Formula, Space group, Case, Theory, Average transverse strain [%]
hexagonal InGaO3, P63/mmc, -0.8% uniaxial strain along [0001], GGA-PBEsol, 0.255
A7 antimony, -, uniaxial strain ε = +0.5% along [11̄00], GGA-PBEsol, -0.188